Simulation summary

formula; symmetry; method; theoretical band-gap energy [eV]; experimental value
CuAlSiSe4; I-4; an optimally tuned hybrid with spin-orbit coupling; 3.71; -
orthorhombic calcium indate (CaIn2O4); Pnma, orthorhombic; HSEsol; 3.65; band gap = 3.2 eV (powder, approximate, RuO2-loaded photocatalyst)
cubic BaSnO3; Pm-3m; HSE06; 2.49; band gap = 3.0 eV
tetragonal CaB2C2; I4/mcm, tetragonal; HSE06; 1.01; -
monoclinic hafnium trisulfide (HfS3); P2_1/m, monoclinic; HSE06; 1.97; optical gap = 2.8 eV (ZrSe3 type, optical absorption)
cubic CdSc2O4; Fd-3m, cubic; HSE06; 4.50; -
ZnC4N2H14Cl4; P21/c; HSE06; 5.40; -
orthorhombic IrSbS; Pca2_1, orthorhombic; r2SCAN; 1.30; -